DFT-r2SCAN run on Rh₃Pa₃Sb₄ in R3m finished: shear modulus = 30 GPa, Young's modulus = 81 GPa
DFT-r2SCAN run on TaMg₂ON₂ in P6₃/mmc finished: shear modulus = 158 GPa, Young's modulus = 381 GPa
DFT-r2SCAN run on Sn₂Be₃P₄Se in P222 finished: shear modulus = 54 GPa, Young's modulus = 132 GPa
DFT-r2SCAN run on Y₂Ca₂TeSe₃ in I4/mmm finished: shear modulus = 39 GPa, Young's modulus = 97 GPa
DFT-r2SCAN run on Pd2Au3 in Cmcm finished: shear modulus = 40 GPa, Young's modulus = 111 GPa
r²SCAN+U run on Cu₂CeSrO₄ in P2/m finished: shear modulus = 27 GPa, Young's modulus = 75 GPa
DFT-r2SCAN run on Mg3TiSn2N6 in Pmc21 finished: shear modulus = 65 GPa, Young's modulus = 170 GPa
DFT-r2SCAN run on FeAsP in Pmn2₁ finished: shear modulus = 145 GPa, Young's modulus = 338 GPa
DFT-r2SCAN run on Sn₂Pb₄SbAsO₁₃ in C2 finished: shear modulus = 73 GPa, Young's modulus = 187 GPa
DFT-PBEsol run on NbLiB₄ in Immm finished: shear modulus = 185 GPa, Young's modulus = 432 GPa
DFT-r2SCAN run on PtNi₂Co in P4/mmm finished: shear modulus = 104 GPa, Young's modulus = 269 GPa
DFT-r2SCAN run on Cu4AgSn in F-43m finished: shear modulus = 34 GPa, Young's modulus = 94 GPa